Computed values

Crystal, Case, Method, Remark, Result
"O vacancy near the interface of a HfO₂ and SiO₂ bilayer on Si(001), HfO₂ outermost", "amorphous HfO₂ side of the first SiO₂/HfO₂ boundary, interface 2, depth 1.6 Å, site coordinated to 3 Hf", HISS, one site in one model; one charge is only metastable; the glass itself may hold the carrier; the defect moves or rebonds away from this site; the same calculation in HSE06 missed its lab check, thermodynamic transition level ε(+1/0) relative to the Si valence band maximum 1.57 eV; thermodynamic transition level ε(0/-1) relative to the Si valence band maximum 2.30 eV
"Pca2₁ Hf₀.₂₅Zr₀.₇₅O₂ with 12.5% Y on cation sites, compensated by vacancies on 3.12% of O sites", "zero stress, single Zr₂₁Hf₇Y₄O₆₂ SQS, single domain, axis 1 ∥ long axis, axis 3 ∥ P (fluorite reference)", HSE06, not checked against measurements; a more distorted form of the stress-free polar phase is lower, piezoelectric stress coefficient e33 -0.69 C/m²; piezoelectric stress coefficient e31 -0.41 C/m²; piezoelectric stress coefficient e32 -0.92 C/m²; piezoelectric stress coefficient e15 0.09 C/m²; piezoelectric stress coefficient e24 0.67 C/m²
gas-phase reaction [BMe2(vinyl)]2 → 2 BMe2(vinyl), -, CCSD(T)//PBE0-D3(BJ), not checked against measurements; the dimer is a loose pair, 298 K dissociation enthalpy 14.4 kJ/mol
RuAl(110) + 8.0 N/nm² (adsorbed on the bare surface), 1.00 nm^2 surface supercell, r2SCAN+rVV10, "r2SCAN+rVV10's magnetism here may be an artefact; this coverage is unstable against its neighbours, or a lower structure was missed", "N_broken (back bonds, per cell) 0.0"
wurtzite-structure AlN with 41.7% of its cation sites occupied by Sc, "biaxially strained (+1%) (0001) film, single Al₂₈Sc₂₀N₄₈ SQS, coherent polarization reversal through the layered hexagonal phase", PBEsol, -, switched charge density along c divided by two (Ps) 87.4 μC/cm²
R-type MoSe₂/WSe₂ heterobilayer (MoSe₂ on top) with AbA BcB stacking, "site order bottom to top, uppercase = anion, coherently strained layers", optB86b-vdW, not checked against measurements, E_VBM − E_vac (top side) -5.301 eV; conduction band edge with respect to the vacuum level above the slab -4.023 eV
"H loss from SiH₂Cl* to give SiHCl* and H* on Si-terminated C49-TiSi₂(021) (a axis shortest, b axis longest)", -, harmonic transition-state theory on rev-vdW-DF2, "this method missed its lab check on barriers; the barrier may be too low, as DFT didn't follow the whole path", "log10 k_fwd (s⁻¹) at 200 °C 8.1; log10 k_fwd (s⁻¹) at 300 °C 9.0; log10 k_fwd (s⁻¹) at 400 °C 9.6; log10(k_rev/s⁻¹) at 300 °C, per site at unit coverages 7.3"
near-interfacial O_i defect in an a-SiO₂/a-InGaZnO₄ stack, "3.2 Å into the amorphous InGaZnO4 from interface 2, bonded to 2 In + 1 O at charge +1, bonded to 3 In + 1 Zn at charge -2", TASK, one site in one model; includes a wider rearrangement of the stack; the same calculation in HSE06 missed its lab check, "Hubbard U of the defect level, U_eff, with q = 0 as the middle charge state 1.58 eV; Hubbard U of the defect level, U_eff, with q = -1 as the middle charge state -1.42 eV"